Simulation summary

Ti2Mo2C3 (R-3m) by HSE06 -> N(E) within ~0.4 eV of E_F 0.243 states/eV per atom
Ca2GaBi4 (I4/mmm) by MS0 (remark: doubtful) -> N(E) within ~0.4 eV of E_F 0.414 states/eV per atom
ScHf3Pt2, (110) slab, thickness ≈ 8 Å, indices referred to the ordered cell, Li substituted for the outermost Sc by r²SCAN -> N(E) within ~0.2 eV of E_F 0.742 states/eV per atom
CuInW2O8 (P2), neutral interstitial tungsten (W_i), 24 atoms per supercell by LDA (remark: doubtful: the moment doesn't fit the electron count, so bands are partly filled on this k-mesh) -> M_tot per cell 1.247 Bohr magnetons, largest atomic spin magnetic moment 0.753 Bohr magnetons
TaNbMoP3 (Amm2), (010) surface, 9.8 Å film by r²SCAN+SOC (remark: doubtful: the cells may differ in a second way, such as a distortion that only some of them made, so their differences needn't come from the stated change) -> work function 4.27 eV
Hf3Zn3N (Fd-3m), lanthanum-for-hafnium substitution (La_Hf), site fraction 1/12 by PET-OMat-S (machine-learned potential) -> substitutional energy 1.57 eV
Hg3ZnSe4 (I-42m), (100) surface, 12.0 Å film by PBEsol -> CBM depth below vacuum 5.33 eV
CrV2WN4 (P-6m2) by LDA -> N(E) within ~0.4 eV of E_F 0.512 states/eV per atom
Rb2VCl3F (Immm) by PBEsol (remark: not the ground state) -> G_H 13.32 GPa, isotropic Young's modulus in the Voigt–Reuss–Hill (VRH) scheme 34.85 GPa, largest atomic spin magnetic moment 2.316 Bohr magnetons, ν_H 0.308, polycrystalline P-wave velocity 3.756 km/s, polycrystalline transverse sound velocity 1.980 km/s
silver(II) sulphate (I-4) by HSE06 -> N(E) within ~0.4 eV of E_F 0.359 states/eV per atom
Hf3Ta2NbC6 (P-1), neutral O interstitial, 24-atom cell by HISS -> N(E) within ~0.4 eV of E_F 0.194 states/eV per atom
SrRhNiGa2(100) surface (I-4m2), 4.1 Å thick layer by HSE06 -> N(E) within ~0.2 eV of E_F 0.527 states/eV per atom
ordered AlTeCl0.5I0.5 (Cm), mercury-for-aluminum substitution (Hg_Al) (next to 1 Cl), site fraction 1/12 by PET-OMat-S+D3(BJ) (machine-learned potential) -> substitutional energy 2.18 eV
Fr2Se3(110) surface (Cmc21), 19.5 Å thick layer by r²SCAN -> CBM depth below vacuum 2.58 eV
Ca2SnS2O2 (Pbam) by GAM (remark: doubtful: it includes the strain energy of another functional's geometry) -> E_f -1.49 eV/atom
Mg4Ag3 (I4/mmm) by MACE-MPA-0 (machine-learned potential) -> E_f -0.21 eV/atom